[SOGGA] C14 Laves phase KNa₂(101̄0), 19.0-Å-thick slab (remark: doubtful: it includes the strain energy of another functional's geometry): E_surf = 0.19 J m-2